Within r²SCAN, interstitial platinum in beta-silicon nitride (neutral charge state) is found to have an on-site IFC of Pt (softest axis) of 4.9 eV/Å², an on-site force constant of Pt along the intermediate principal axis of 5.9 eV/Å² and a maximum principal value of the onsite force-constant tensor Φ<sub>ii</sub> of the platinum atom of 5.9 eV/Å².

Within GGA-PBEsol, interstitial platinum in AlN (aluminum nitride) (neutral charge state) is found to have an on-site IFC of Pt (softest axis) of 4.7 eV/Å², an on-site force constant of Pt along the intermediate principal axis of 16.8 eV/Å² and a maximum principal value of the onsite force-constant tensor Φ<sub>ii</sub> of the platinum atom of 44.2 eV/Å².